Computed values

Formula  Symmetry  Case  Method  Remark  Result  expt.
Tl3ClBr2  P-6m2  -  MACE-MPA-0 (machine-learned potential)  -  K_0 20 GPa  -
WTaO4  I-4m2  pressure: 12 GPa  PBEsol  -  lattice parameter along the a axis 3.939 Å; c lattice constant 8.202 Å; D_calc 11.19 g/cm³; mean NN distance 1.970 Å; W-site bond length averaged over the 6 nearest neighbours 2.013 Å  -
Ta2Nb2AsP3  C2  ε_[100] = +1%, uniaxial  PBE  -  ΔE vs. the undeformed cell 1.753 meV atom⁻¹; uniaxial normal stress (compression negative) 3.571 GPa  -
zinc metastannate  Pnma  -  PBE  doubtful  hole effective mass (harmonic mean over directions) 3.928 m_e  -
Fe4Co3Pd  P4/mmm  on the lattice of Fe4Co3Ni  PBE  -  net spin moment 2.10 μ_B/atom  -
SnSiO4  Cmmm  +1.5% (001) biaxial strain  rigid-ion Morse (force field)  -  volume per atom 10.3 Å^3/atom  -
Ge2Y2Te5  P-3m1  -  rev-vdW-DF2  -  average electron effective mass 0.18 m_e  -
Ni3Al4  C2/m  ε_[001] = -1%, uniaxial  PBE  -  volume per atom 14.5 Å^3/atom  -
TaFeB  P-62m  -  PBEsol  -  D_calc 12.85 g/cm³; mean NN distance 2.252 Å; lattice parameter along the a axis 5.909 Å; c lattice constant 3.176 Å; Ta-site bond length averaged over the 11 nearest neighbours 2.524 Å  a = 5.984, c = 3.195 Å (ZrNiAl type, X-ray diffraction)
La3TiAl2O9  P4/mmm  +1% (001) biaxial strain  PBEsol  -  strain perpendicular to the (001) plane -0.832 %  -
Ti2VS4Se2  P3m1  -3% (0001) biaxial strain  LDA  -  N(E) within ~0.2 eV of E_F 0.514 states/eV per atom; largest local magnetic moment (spin contribution) 0.001 Bohr magnetons  -
manganese(II) orthosilicate  Fd-3m  same cell size and shape as Co2SiO4  AM05  -  net spin moment 1.31 μ_B/atom  -